Relaxed structures from a DFT study of C at the coincidence interface of Cu(111) with Si-terminated 3C-SiC(111)

They can include metastable forms and reference structures, such as a clean host or a free molecule. Learned potentials proposed many of the starting structures, and made any amorphous part.

A slab (C37Cu91Si36, net moment 6.5 μB), relaxed in r2SCAN with the first 31 atoms held:
164
Lattice="8.8487 2.1895 0 -6.3205 6.5684 0 0 0 35.41" pbc="T T F"
Si -2.102 2.193 14.074
Si 0.854 2.906 14.081
Si 3.801 3.646 14.077
Si -4.214 4.379 14.081
Si -1.255 5.105 14.096
Si 1.691 5.828 14.074
Si -6.311 6.565 14.053
Si -3.354 7.295 14.074
Si -0.404 8.031 14.081
C 4.23 1.941 14.643
C 2.111 4.127 14.643
C 5.064 4.869 14.643
C 1.278 1.195 14.693
C 7.186 2.686 14.693
C -0.829 3.401 14.708
C -2.944 5.589 14.708
C 0.008 6.327 14.708
C 2.941 7.057 14.693
Cu -1.25 2.238 16.516
Cu -0.014 4.308 16.505
Cu -2.566 4.429 16.505
Cu -3.741 6.535 16.516
Cu 1.226 6.544 16.516
Cu -6.311 6.565 16.517
Cu -1.185 6.579 16.505
Cu 1.317 2.078 16.568
Cu 3.895 2.175 16.596
Cu 6.401 2.278 16.568
Cu 2.481 4.3 16.596
Cu 5.029 4.463 16.596
Cu 3.686 6.581 16.568
Si -2.099 2.188 6.505
Si 0.852 2.918 6.505
Si 3.802 3.646 6.503
Si -4.202 4.375 6.505
Si -1.255 5.105 6.501
Si 1.694 5.833 6.505
Si -6.311 6.565 6.502
Si -3.359 7.295 6.505
Si -0.414 8.023 6.505
C 1.274 1.213 7.109
C 4.223 1.943 7.118
C 7.172 2.672 7.109
C -0.834 3.403 7.114
C 2.116 4.132 7.118
C 5.065 4.862 7.118
C -2.939 5.592 7.114
C 0.009 6.321 7.114
C 2.959 7.051 7.109
Si 1.274 1.213 9.018
Si 4.224 1.943 9.024
Si 7.172 2.673 9.018
Si -0.834 3.403 9.023
Si 2.116 4.131 9.024
Si 5.065 4.863 9.024
Si -2.939 5.592 9.023
Si 0.009 6.32 9.023
Si 2.959 7.051 9.018
C -0.412 1.699 9.636
C 2.537 2.427 9.643
C 5.489 3.159 9.643
C -2.519 3.891 9.647
C 0.429 4.618 9.647
C 3.379 5.35 9.643
C -4.626 6.079 9.636
C -1.675 6.807 9.647
C 1.274 7.538 9.636
Si -0.412 1.7 11.539
Si 2.539 2.428 11.547
Si 5.488 3.161 11.547
Si 3.378 5.349 11.547
Si -4.625 6.078 11.538
Si 1.272 7.538 11.538
Si -2.521 3.892 11.552
Si 0.429 4.616 11.553
Si -1.673 6.808 11.553
C -2.092 2.188 12.164
C 0.85 2.909 12.166
C 3.802 3.646 12.157
C -4.209 4.381 12.166
C -1.255 5.105 12.182
C 1.69 5.839 12.164
C -6.311 6.565 12.154
C -3.363 7.289 12.164
C -0.405 8.026 12.166
Cu -0.008 1.448 18.61
Cu 2.555 1.455 18.619
Cu 5.098 1.453 18.615
Cu -1.278 3.646 18.588
Cu 1.257 3.615 18.613
Cu 3.802 3.641 18.63
Cu 6.321 3.658 18.621
Cu -5.042 5.85 18.611
Cu 0.019 5.81 18.584
Cu 2.533 5.815 18.622
Cu -2.505 5.852 18.587
Cu 5.051 5.861 18.614
Cu 1.29 8.008 18.611
Cu 1.273 0.721 20.676
Cu -2.525 2.913 20.679
Cu -0.003 2.901 20.673
Cu 2.534 2.905 20.685
Cu 5.071 2.908 20.691
Cu 7.595 2.903 20.679
Cu -3.78 5.11 20.672
Cu -1.255 5.099 20.658
Cu 1.269 5.088 20.672
Cu 3.803 5.098 20.692
Cu -2.512 7.291 20.676
Cu 0.021 7.279 20.669
Cu 2.544 7.285 20.683
Cu -1.266 2.167 22.741
Cu 1.266 2.169 22.741
Cu 3.799 2.179 22.742
Cu 6.333 2.167 22.739
Cu -2.52 4.368 22.734
Cu -0.001 4.356 22.73
Cu 2.532 4.36 22.739
Cu 1.278 6.546 22.733
Cu -3.783 6.556 22.738
Cu -1.255 6.555 22.73
Cu 3.809 6.552 22.743
Cu 2.538 8.74 22.743
Cu 5.065 4.363 22.753
Cu 0 1.439 24.804
Cu 2.535 1.444 24.804
Cu 5.059 1.446 24.808
Cu -1.264 3.622 24.806
Cu 1.267 3.628 24.801
Cu 3.792 3.636 24.815
Cu 6.321 3.621 24.816
Cu -5.046 5.819 24.804
Cu -2.521 5.823 24.801
Cu 0.006 5.816 24.773
Cu 2.542 5.821 24.808
Cu 5.07 5.82 24.815
Cu 1.271 8.005 24.803
Cu 1.268 0.707 26.848
Cu -2.522 2.886 26.876
Cu 0.005 2.865 26.87
Cu 2.526 2.904 26.868
Cu 5.05 2.897 26.877
Cu 7.582 2.886 26.867
Cu -3.778 5.086 26.867
Cu -1.278 5.067 26.855
Cu 1.291 5.076 26.854
Cu 3.804 5.091 26.877
Cu -2.55 7.288 26.872
Cu -0.001 7.296 26.854
Cu 2.558 7.29 26.871
C 0.002 5.812 28.173
Cu -1.272 2.112 28.933
Cu 1.284 2.132 28.924
Cu 3.759 2.203 28.935
Cu 6.303 2.189 28.937
Cu -2.532 4.324 28.938
Cu 2.563 4.361 28.938
Cu 5.061 4.354 28.922
Cu -3.822 6.546 28.925
Cu -6.295 6.572 28.923
Cu 3.849 6.556 28.935
Cu 0.012 4.166 29.059
Cu -1.423 6.634 29.061
Cu 1.426 6.643 29.058

A slab (C37Cu90Si36, net moment 6.5 μB), relaxed in r2SCAN with the first 31 atoms held:
163
Lattice="8.8487 2.1895 0 -6.3205 6.5684 0 0 0 35.41" pbc="T T F"
Si -2.102 2.193 14.074
Si 0.854 2.906 14.081
Si 3.801 3.646 14.077
Si -4.214 4.379 14.081
Si -1.255 5.105 14.096
Si 1.691 5.828 14.074
Si -6.311 6.565 14.053
Si -3.354 7.295 14.074
Si -0.404 8.031 14.081
C 4.23 1.941 14.643
C 2.111 4.127 14.643
C 5.064 4.869 14.643
C 1.278 1.195 14.693
C 7.186 2.686 14.693
C -0.829 3.401 14.708
C -2.944 5.589 14.708
C 0.008 6.327 14.708
C 2.941 7.057 14.693
Cu -1.25 2.238 16.516
Cu -0.014 4.308 16.505
Cu -2.566 4.429 16.505
Cu -3.741 6.535 16.516
Cu 1.226 6.544 16.516
Cu -6.311 6.565 16.517
Cu -1.185 6.579 16.505
Cu 1.317 2.078 16.568
Cu 3.895 2.175 16.596
Cu 6.401 2.278 16.568
Cu 2.481 4.3 16.596
Cu 5.029 4.463 16.596
Cu 3.686 6.581 16.568
Si -2.099 2.188 6.506
Si 0.851 2.918 6.506
Si 3.801 3.645 6.504
Si -4.202 4.375 6.506
Si -1.255 5.105 6.502
Si 1.694 5.833 6.506
Si -6.311 6.565 6.502
Si -3.36 7.295 6.506
Si -0.414 8.023 6.506
C 1.273 1.213 7.11
C 4.223 1.943 7.119
C 7.172 2.672 7.11
C -0.834 3.403 7.115
C 2.116 4.132 7.119
C 5.065 4.862 7.119
C -2.94 5.592 7.115
C 0.009 6.321 7.115
C 2.959 7.051 7.11
Si 1.274 1.213 9.018
Si 4.223 1.943 9.025
Si 7.172 2.673 9.019
Si -0.835 3.403 9.023
Si 2.115 4.131 9.024
Si 5.065 4.863 9.025
Si -2.939 5.592 9.023
Si 0.009 6.32 9.023
Si 2.959 7.051 9.018
C -0.412 1.699 9.637
C 2.537 2.427 9.643
C 5.489 3.159 9.643
C -2.519 3.891 9.647
C 0.429 4.618 9.647
C 3.379 5.35 9.643
C -4.626 6.079 9.637
C -1.675 6.807 9.647
C 1.274 7.538 9.637
Si -0.412 1.7 11.539
Si 2.538 2.427 11.547
Si 5.488 3.161 11.547
Si 3.378 5.349 11.547
Si -4.625 6.078 11.538
Si 1.272 7.538 11.539
Si -2.521 3.892 11.553
Si 0.429 4.616 11.553
Si -1.673 6.808 11.553
C -2.092 2.188 12.164
C 0.85 2.909 12.166
C 3.801 3.646 12.157
C -4.209 4.381 12.166
C -1.255 5.105 12.182
C 1.69 5.839 12.164
C -6.311 6.565 12.155
C -3.363 7.289 12.164
C -0.405 8.026 12.166
Cu -0.011 1.451 18.611
Cu 2.555 1.459 18.62
Cu 5.097 1.456 18.613
Cu 1.255 3.618 18.613
Cu 3.801 3.643 18.626
Cu -1.281 3.65 18.591
Cu 6.318 3.662 18.621
Cu 0.017 5.813 18.587
Cu 2.528 5.818 18.62
Cu -5.044 5.852 18.611
Cu -2.506 5.853 18.587
Cu 5.049 5.863 18.613
Cu 1.286 8.011 18.613
Cu 1.269 0.724 20.674
Cu -2.53 2.921 20.681
Cu -0.006 2.909 20.672
Cu 2.532 2.911 20.687
Cu 5.066 2.912 20.688
Cu 7.588 2.91 20.677
Cu -3.784 5.11 20.673
Cu -1.26 5.103 20.667
Cu 1.266 5.092 20.675
Cu 3.797 5.101 20.685
Cu -2.512 7.292 20.674
Cu 0.013 7.282 20.674
Cu 2.537 7.287 20.681
Cu -1.272 2.184 22.735
Cu 1.262 2.179 22.734
Cu 3.8 2.179 22.74
Cu 6.324 2.179 22.739
Cu -0.004 4.364 22.742
Cu 2.525 4.366 22.745
Cu 5.053 4.372 22.747
Cu 1.265 6.549 22.737
Cu -3.784 6.558 22.729
Cu -1.259 6.557 22.746
Cu 3.798 6.554 22.738
Cu 2.529 8.745 22.731
Cu -2.526 4.373 22.75
Cu 2.534 1.45 24.788
Cu -0.018 1.455 24.771
Cu 5.06 1.452 24.81
Cu -1.257 3.634 24.831
Cu 1.258 3.629 24.817
Cu 3.78 3.634 24.813
Cu 6.308 3.645 24.805
Cu -5.053 5.821 24.779
Cu -2.528 5.83 24.817
Cu -0.001 5.822 24.812
Cu 2.526 5.825 24.805
Cu 5.058 5.83 24.825
Cu 1.262 8.01 24.795
Cu 1.225 0.716 26.767
Cu 7.542 2.894 26.835
Cu -2.521 2.921 26.887
Cu 0.046 2.88 26.936
Cu 2.521 2.893 26.909
Cu 5.043 2.918 26.863
Cu -3.808 5.125 26.882
Cu -1.265 5.087 26.872
Cu 1.263 5.086 26.864
Cu 3.793 5.093 26.867
Cu -2.537 7.293 26.864
Cu -0.013 7.28 26.864
Cu 2.517 7.27 26.852
C 0.594 1.576 28.432
Cu -1.231 2.166 28.939
Cu 3.831 2.24 28.904
Cu 6.279 2.167 28.919
Cu -2.57 4.413 28.911
Cu -0.033 4.394 28.904
Cu 2.55 4.416 28.891
Cu 5.08 4.4 28.92
Cu 1.201 6.52 28.91
Cu -1.352 6.572 28.907
Cu 3.778 6.577 28.912
Cu -3.988 6.818 28.861
Cu 2.41 8.637 28.942

A slab (C37Cu90Si36, net moment 6.5 μB), relaxed in r2SCAN with the first 31 atoms held:
163
Lattice="8.8487 2.1895 0 -6.3205 6.5684 0 0 0 35.41" pbc="T T F"
Si -2.102 2.193 14.074
Si 0.854 2.906 14.081
Si 3.801 3.646 14.077
Si -4.214 4.379 14.081
Si -1.255 5.105 14.096
Si 1.691 5.828 14.074
Si -6.311 6.565 14.053
Si -3.354 7.295 14.074
Si -0.404 8.031 14.081
C 4.23 1.941 14.643
C 2.111 4.127 14.643
C 5.064 4.869 14.643
C 1.278 1.195 14.693
C 7.186 2.686 14.693
C -0.829 3.401 14.708
C -2.944 5.589 14.708
C 0.008 6.327 14.708
C 2.941 7.057 14.693
Cu -1.25 2.238 16.516
Cu -0.014 4.308 16.505
Cu -2.566 4.429 16.505
Cu -3.741 6.535 16.516
Cu 1.226 6.544 16.516
Cu -6.311 6.565 16.517
Cu -1.185 6.579 16.505
Cu 1.317 2.078 16.568
Cu 3.895 2.175 16.596
Cu 6.401 2.278 16.568
Cu 2.481 4.3 16.596
Cu 5.029 4.463 16.596
Cu 3.686 6.581 16.568
Si -2.099 2.188 6.506
Si 0.851 2.918 6.506
Si 3.801 3.646 6.503
Si -4.202 4.375 6.506
Si -1.255 5.105 6.501
Si 1.694 5.833 6.505
Si -6.311 6.565 6.502
Si -3.36 7.295 6.505
Si -0.414 8.023 6.506
C 1.273 1.213 7.109
C 4.223 1.943 7.118
C 7.172 2.672 7.11
C -0.834 3.403 7.114
C 2.116 4.132 7.118
C 5.065 4.862 7.118
C -2.939 5.592 7.114
C 0.009 6.321 7.114
C 2.959 7.051 7.109
Si 1.274 1.213 9.018
Si 4.224 1.943 9.024
Si 7.172 2.673 9.018
Si -0.835 3.403 9.023
Si 2.116 4.131 9.024
Si 5.065 4.863 9.024
Si -2.939 5.593 9.023
Si 0.009 6.32 9.023
Si 2.959 7.051 9.018
C -0.412 1.699 9.636
C 2.537 2.427 9.643
C 5.489 3.159 9.643
C -2.519 3.891 9.647
C 0.429 4.618 9.647
C 3.379 5.35 9.643
C -4.626 6.079 9.636
C -1.675 6.807 9.647
C 1.274 7.538 9.636
Si -0.412 1.7 11.539
Si 2.538 2.428 11.547
Si 5.488 3.161 11.547
Si 3.378 5.349 11.547
Si -4.625 6.078 11.538
Si 1.272 7.538 11.539
Si -2.521 3.892 11.553
Si 0.429 4.616 11.553
Si -1.673 6.808 11.553
C -2.092 2.188 12.164
C 0.85 2.909 12.166
C 3.801 3.646 12.157
C -4.209 4.381 12.166
C -1.255 5.105 12.182
C 1.69 5.839 12.164
C -6.311 6.565 12.155
C -3.363 7.289 12.164
C -0.405 8.026 12.166
Cu -0.008 1.448 18.611
Cu 2.555 1.455 18.621
Cu 5.099 1.452 18.615
Cu -1.277 3.647 18.586
Cu 1.257 3.616 18.615
Cu 3.804 3.641 18.629
Cu 6.32 3.656 18.62
Cu 0.018 5.809 18.586
Cu 2.531 5.815 18.621
Cu -5.043 5.851 18.614
Cu -2.504 5.851 18.587
Cu 5.05 5.862 18.612
Cu 1.288 8.009 18.613
Cu 1.271 0.722 20.681
Cu -2.523 2.913 20.67
Cu -0.003 2.905 20.674
Cu 2.535 2.907 20.686
Cu 5.071 2.904 20.692
Cu 7.593 2.905 20.679
Cu -3.782 5.109 20.675
Cu -1.255 5.097 20.659
Cu 1.271 5.091 20.675
Cu 3.804 5.1 20.687
Cu -2.512 7.287 20.674
Cu 0.019 7.277 20.674
Cu 2.54 7.285 20.683
Cu -1.264 2.172 22.739
Cu 1.266 2.176 22.741
Cu 3.802 2.171 22.74
Cu 6.335 2.165 22.741
Cu -2.522 4.363 22.733
Cu 0.003 4.364 22.735
Cu 2.535 4.363 22.737
Cu 5.065 4.363 22.74
Cu -1.256 6.548 22.735
Cu 1.274 6.547 22.748
Cu -3.784 6.552 22.741
Cu 3.801 6.552 22.743
Cu 2.535 8.742 22.742
Cu 0 1.441 24.802
Cu 2.531 1.441 24.792
Cu 5.063 1.44 24.808
Cu -1.258 3.631 24.797
Cu 1.266 3.636 24.807
Cu 3.79 3.628 24.803
Cu 6.321 3.623 24.803
Cu -5.052 5.821 24.809
Cu -2.521 5.821 24.806
Cu 0.003 5.823 24.809
Cu 2.535 5.816 24.811
Cu 5.063 5.82 24.805
Cu 1.273 8.006 24.812
Cu 1.246 0.719 26.875
Cu -2.513 2.891 26.851
Cu -0.002 2.9 26.877
Cu 2.506 2.905 26.881
Cu 5.071 2.898 26.864
Cu 7.592 2.892 26.86
Cu -3.783 5.06 26.865
Cu -1.258 5.084 26.861
Cu 1.272 5.091 26.867
Cu 3.804 5.071 26.86
Cu -2.523 7.266 26.872
Cu 0.004 7.275 26.867
Cu 2.546 7.272 26.86
C 2.296 1.564 28.271
Cu -1.254 2.157 28.876
Cu 6.388 2.162 28.925
Cu -2.49 4.317 28.918
Cu 5.1 4.346 28.924
Cu 0.004 4.377 28.879
Cu 2.55 4.353 28.898
Cu -1.206 6.533 28.933
Cu 1.304 6.532 28.911
Cu 3.821 6.497 28.922
Cu 2.56 8.705 28.892
Cu 3.922 2.19 28.982
Cu -3.743 6.415 28.983

A slab (C37Cu91Si36, net moment 6.5 μB), relaxed in r2SCAN with the first 31 atoms held:
164
Lattice="8.8487 2.1895 0 -6.3205 6.5684 0 0 0 35.41" pbc="T T F"
Si -2.102 2.193 14.074
Si 0.854 2.906 14.081
Si 3.801 3.646 14.077
Si -4.214 4.379 14.081
Si -1.255 5.105 14.096
Si 1.691 5.828 14.074
Si -6.311 6.565 14.053
Si -3.354 7.295 14.074
Si -0.404 8.031 14.081
C 4.23 1.941 14.643
C 2.111 4.127 14.643
C 5.064 4.869 14.643
C 1.278 1.195 14.693
C 7.186 2.686 14.693
C -0.829 3.401 14.708
C -2.944 5.589 14.708
C 0.008 6.327 14.708
C 2.941 7.057 14.693
Cu -1.25 2.238 16.516
Cu -0.014 4.308 16.505
Cu -2.566 4.429 16.505
Cu -3.741 6.535 16.516
Cu 1.226 6.544 16.516
Cu -6.311 6.565 16.517
Cu -1.185 6.579 16.505
Cu 1.317 2.078 16.568
Cu 3.895 2.175 16.596
Cu 6.401 2.278 16.568
Cu 2.481 4.3 16.596
Cu 5.029 4.463 16.596
Cu 3.686 6.581 16.568
Si -2.099 2.188 6.505
Si 0.851 2.918 6.506
Si 3.802 3.646 6.503
Si -4.202 4.375 6.506
Si -1.255 5.105 6.501
Si 1.694 5.833 6.505
Si -6.311 6.565 6.502
Si -3.359 7.295 6.506
Si -0.414 8.023 6.505
C 1.274 1.213 7.109
C 4.223 1.943 7.118
C 7.172 2.673 7.11
C -0.834 3.403 7.114
C 2.116 4.132 7.118
C 5.065 4.862 7.118
C -2.939 5.592 7.114
C 0.009 6.321 7.114
C 2.959 7.051 7.109
Si 1.274 1.214 9.018
Si 4.224 1.943 9.024
Si 7.172 2.673 9.018
Si -0.835 3.403 9.023
Si 2.116 4.132 9.024
Si 5.065 4.863 9.024
Si -2.939 5.593 9.023
Si 0.009 6.321 9.023
Si 2.959 7.051 9.018
C -0.412 1.699 9.636
C 2.537 2.427 9.643
C 5.489 3.159 9.643
C -2.519 3.891 9.647
C 0.429 4.618 9.647
C 3.379 5.35 9.643
C -4.626 6.079 9.636
C -1.675 6.807 9.647
C 1.274 7.538 9.636
Si -0.412 1.701 11.539
Si 2.538 2.428 11.547
Si 5.488 3.161 11.547
Si 3.378 5.349 11.547
Si -4.625 6.078 11.538
Si 1.272 7.538 11.539
Si -2.521 3.892 11.553
Si 0.429 4.616 11.553
Si -1.673 6.808 11.553
C -2.092 2.188 12.164
C 0.85 2.909 12.166
C 3.801 3.646 12.157
C -4.21 4.381 12.166
C -1.255 5.105 12.182
C 1.69 5.839 12.164
C -6.311 6.565 12.155
C -3.363 7.289 12.164
C -0.405 8.027 12.166
Cu -0.008 1.449 18.611
Cu 2.555 1.455 18.622
Cu 5.097 1.452 18.614
Cu -1.279 3.648 18.584
Cu 1.258 3.617 18.614
Cu 3.803 3.643 18.631
Cu 6.32 3.658 18.621
Cu 0.019 5.812 18.585
Cu 2.533 5.818 18.622
Cu -5.042 5.852 18.611
Cu -2.505 5.853 18.586
Cu 5.051 5.864 18.613
Cu 1.287 8.01 18.611
Cu 1.267 0.722 20.68
Cu -2.526 2.914 20.672
Cu -0.004 2.905 20.667
Cu 2.535 2.906 20.689
Cu 5.068 2.905 20.691
Cu 7.591 2.904 20.681
Cu -3.784 5.112 20.675
Cu -1.256 5.099 20.655
Cu 1.273 5.093 20.673
Cu 3.802 5.104 20.69
Cu -2.513 7.289 20.677
Cu 0.018 7.28 20.672
Cu 2.541 7.29 20.683
Cu -1.264 2.176 22.732
Cu 1.263 2.176 22.738
Cu 3.798 2.171 22.747
Cu 6.327 2.168 22.744
Cu -2.523 4.372 22.726
Cu 0.006 4.365 22.726
Cu 2.534 4.365 22.742
Cu 5.062 4.365 22.741
Cu -3.793 6.561 22.742
Cu -1.253 6.552 22.734
Cu 1.273 6.55 22.742
Cu 3.796 6.561 22.749
Cu 2.529 8.745 22.749
Cu -0.005 1.446 24.806
Cu 2.521 1.447 24.813
Cu 5.066 1.435 24.814
Cu -1.259 3.637 24.777
Cu 1.271 3.628 24.804
Cu 3.8 3.632 24.807
Cu 6.324 3.632 24.801
Cu -5.075 5.836 24.821
Cu -2.534 5.831 24.785
Cu 0.013 5.812 24.812
Cu 2.531 5.815 24.825
Cu 5.063 5.831 24.794
Cu 1.261 7.999 24.816
Cu -2.494 2.912 26.843
Cu -0.005 2.902 26.848
Cu -3.834 5.13 26.831
Cu -1.304 5.092 26.822
Cu -2.539 7.282 26.847
Cu 1.241 0.762 26.905
Cu 2.559 2.905 26.867
Cu 5.082 2.885 26.86
Cu 7.582 2.87 26.851
Cu 1.272 5.031 26.902
Cu 3.845 5.099 26.859
Cu 0.009 7.223 26.891
Cu 2.491 7.248 26.895
Cu 6.39 2.045 28.91
Cu -1.204 2.062 28.883
Cu 3.882 2.128 28.898
Cu 5.277 4.284 28.887
Cu -2.733 4.383 28.862
Cu -1.343 6.538 28.893
Cu -3.847 6.635 28.903
Cu 3.755 6.608 28.902
Cu 2.531 8.714 28.91
Cu 1.305 2.436 29.011
Cu -0.432 4.316 28.957
Cu 2.977 4.349 28.997
Cu 1.235 6.305 29.059
C 1.265 4.373 29.51

A slab (C37Cu91Si36, net moment 6.5 μB), relaxed in r2SCAN with the first 31 atoms held:
164
Lattice="8.8487 2.1895 0 -6.3205 6.5684 0 0 0 35.41" pbc="T T F"
Si -2.102 2.193 14.074
Si 0.854 2.906 14.081
Si 3.801 3.646 14.077
Si -4.214 4.379 14.081
Si -1.255 5.105 14.096
Si 1.691 5.828 14.074
Si -6.311 6.565 14.053
Si -3.354 7.295 14.074
Si -0.404 8.031 14.081
C 4.23 1.941 14.643
C 2.111 4.127 14.643
C 5.064 4.869 14.643
C 1.278 1.195 14.693
C 7.186 2.686 14.693
C -0.829 3.401 14.708
C -2.944 5.589 14.708
C 0.008 6.327 14.708
C 2.941 7.057 14.693
Cu -1.25 2.238 16.516
Cu -0.014 4.308 16.505
Cu -2.566 4.429 16.505
Cu -3.741 6.535 16.516
Cu 1.226 6.544 16.516
Cu -6.311 6.565 16.517
Cu -1.185 6.579 16.505
Cu 1.317 2.078 16.568
Cu 3.895 2.175 16.596
Cu 6.401 2.278 16.568
Cu 2.481 4.3 16.596
Cu 5.029 4.463 16.596
Cu 3.686 6.581 16.568
Si -2.099 2.189 6.504
Si 0.851 2.919 6.505
Si 3.801 3.646 6.502
Si -4.203 4.376 6.505
Si -1.255 5.106 6.5
Si 1.693 5.834 6.505
Si -6.312 6.566 6.501
Si -3.36 7.296 6.504
Si -0.414 8.024 6.505
C 1.273 1.214 7.108
C 4.223 1.944 7.117
C 7.172 2.673 7.109
C -0.835 3.404 7.113
C 2.115 4.133 7.117
C 5.065 4.863 7.117
C -2.94 5.593 7.113
C 0.008 6.322 7.113
C 2.958 7.052 7.108
Si 1.273 1.214 9.018
Si 4.223 1.943 9.024
Si 7.171 2.674 9.018
Si -0.835 3.404 9.022
Si 2.115 4.132 9.024
Si 5.065 4.863 9.024
Si -2.94 5.593 9.023
Si 0.009 6.321 9.023
Si 2.958 7.052 9.018
C -0.413 1.7 9.636
C 2.536 2.428 9.642
C 5.489 3.16 9.642
C -2.519 3.892 9.646
C 0.428 4.618 9.646
C 3.378 5.351 9.642
C -4.627 6.079 9.636
C -1.675 6.808 9.647
C 1.273 7.539 9.636
Si -0.412 1.701 11.538
Si 2.538 2.428 11.546
Si 5.487 3.161 11.546
Si 3.378 5.349 11.546
Si -4.625 6.078 11.538
Si 1.272 7.538 11.538
Si -2.521 3.892 11.552
Si 0.429 4.617 11.552
Si -1.673 6.809 11.553
C -2.092 2.189 12.163
C 0.85 2.91 12.166
C 3.801 3.647 12.157
C -4.21 4.381 12.166
C -1.255 5.106 12.182
C 1.69 5.839 12.163
C -6.312 6.565 12.154
C -3.363 7.289 12.163
C -0.406 8.027 12.166
Cu -0.008 1.449 18.614
Cu 2.555 1.456 18.62
Cu 5.098 1.453 18.613
Cu -1.279 3.648 18.587
Cu 1.256 3.616 18.613
Cu 3.802 3.643 18.628
Cu 6.318 3.66 18.619
Cu 0.018 5.813 18.588
Cu 2.53 5.818 18.621
Cu -5.045 5.851 18.613
Cu -2.505 5.854 18.585
Cu 5.048 5.863 18.613
Cu 1.288 8.009 18.614
Cu 1.271 0.722 20.682
Cu -2.527 2.916 20.674
Cu -0.004 2.905 20.671
Cu 2.532 2.909 20.686
Cu 5.068 2.907 20.687
Cu 7.59 2.906 20.678
Cu -3.782 5.111 20.671
Cu -1.256 5.101 20.659
Cu 1.268 5.092 20.672
Cu 3.798 5.102 20.69
Cu -2.512 7.29 20.674
Cu 0.018 7.283 20.676
Cu 2.539 7.288 20.688
Cu -1.265 2.176 22.736
Cu 1.263 2.175 22.741
Cu 3.796 2.175 22.738
Cu 6.326 2.176 22.743
Cu -2.524 4.369 22.733
Cu 0 4.362 22.733
Cu 2.527 4.363 22.744
Cu 5.061 4.367 22.741
Cu 1.268 6.547 22.741
Cu -3.783 6.557 22.741
Cu -1.257 6.553 22.736
Cu 3.803 6.558 22.743
Cu 2.531 8.746 22.745
Cu 2.53 1.446 24.803
Cu 5.056 1.445 24.805
Cu -0.006 1.45 24.808
Cu -1.265 3.634 24.799
Cu 1.26 3.633 24.81
Cu 3.792 3.633 24.803
Cu 6.32 3.638 24.81
Cu -5.053 5.829 24.8
Cu -2.522 5.822 24.81
Cu -0.001 5.816 24.807
Cu 2.532 5.822 24.8
Cu 5.063 5.825 24.808
Cu 1.261 8.011 24.801
Cu 2.527 7.278 26.837
Cu 1.252 0.722 26.854
Cu -2.519 2.903 26.878
Cu -0.013 2.908 26.877
Cu 2.523 2.902 26.861
Cu 5.056 2.9 26.86
Cu 7.578 2.896 26.861
Cu -3.795 5.091 26.862
Cu -1.269 5.074 26.879
Cu 1.264 5.087 26.864
Cu 3.804 5.089 26.856
Cu -2.533 7.274 26.861
Cu -0.009 7.264 26.855
Cu 6.304 2.126 28.888
Cu 1.27 2.172 28.912
Cu 3.789 2.165 28.893
Cu 5.054 4.344 28.913
Cu 2.566 4.365 28.889
Cu -1.276 6.549 28.913
Cu -3.824 6.575 28.887
Cu 1.281 6.558 28.887
Cu 3.768 6.556 28.887
Cu 2.525 8.71 28.886
Cu -1.269 2.057 28.984
Cu -2.624 4.411 28.985
Cu 0.092 4.407 28.985
C -1.268 3.626 29.918
